{"compound": "N at a subsurface interstitial site of the Al/Rh-terminated RhAl(110) surface", "system": "N coverage 5.3 atoms/nm² (4 per cell), most weakly bound atom at its most stable site 2.15–4.3 Å below the surface, the rest staying adsorbed", "method": "r2SCAN+rVV10 on rescaled rev-vdW-DF2 geometries", "remark": "the same calculation in rev-vdW-DF2 missed its lab check on pure metals; reference state: metastable, as a structure with two adatoms bonded lies lower", "energy with respect to surface-adsorbed N [eV]": 2.12}
{"compound": "subsurface nitrogen occupying an interstitial position in Cu(111)", "system": "N coverage 9.9 atoms/nm² (5 per cell), most weakly bound atom at its most stable site 2.15–4.3 Å below the surface, the rest staying adsorbed", "method": "rev-vdW-DF2", "remark": "this method missed its lab check on pure metals; the layer reconstructs the surface, and other reconstructions may be lower; metastable, as a structure with two adatoms bonded lies lower; reference state: metastable, as a structure with two adatoms bonded lies lower", "energy with respect to surface-adsorbed N [eV]": -0.91}
{"compound": "subsurface nitrogen occupying an interstitial position in Mo(100)", "system": "nitrogen overlayer of 10.1 atoms/nm² (8 per cell), most loosely bound atom at its most stable interstitial site within a depth of 2.15 Å, others left adsorbed", "method": "RPBE on rescaled rev-vdW-DF2 geometries", "remark": "the same calculation in rev-vdW-DF2 missed its lab check on pure metals", "energy with respect to surface-adsorbed N [eV]": 1.26}
{"compound": "subsurface interstitial N under the Si-terminated NiSi2(111) surface", "system": "the most weakly bound atom of an adsorbed layer of 5.9 N atoms/nm² (3 per cell), with the others left on the surface, most stable site 2.58 to 5.16 Å deep", "method": "BEEF-vdW on rescaled rev-vdW-DF2 geometries", "remark": "the same calculation in rev-vdW-DF2 missed its lab check on pure metals; the layer reconstructs the surface, and other reconstructions may be lower; a whole plane shifted sideways, so it may depend on the slab's size", "energy with respect to surface-adsorbed N [eV]": 1.39}
{"compound": "N at a subsurface interstitial site of the Ni/Si-terminated NiSi(010) surface", "system": "axes b < a < c, N adlayer of 5.2 atoms/nm² (3 per cell), minimum-energy site ≤ 2.15 Å deep for the most weakly bound atom, with the rest left on the surface", "method": "rev-vdW-DF2", "remark": "this method missed its lab check on pure metals", "energy with respect to surface-adsorbed N [eV]": 2.23}
{"compound": "subsurface nitrogen occupying an interstitial position in W(110)", "system": "N coverage 10.5 atoms/nm² (6 per cell), most weakly bound atom at its most stable site 2.15–4.3 Å below the surface, the rest staying adsorbed", "method": "r2SCAN+rVV10 on rescaled rev-vdW-DF2 geometries", "remark": "the same calculation in rev-vdW-DF2 missed its lab check on pure metals", "energy with respect to surface-adsorbed N [eV]": 1.55}